Simulation summary

| compound | symmetry | functional | hole mass (harmonic mean over directions) [m_e] |
|---|---|---|---|
| SnHfSi2O8 | Cm | WC | 2.103 |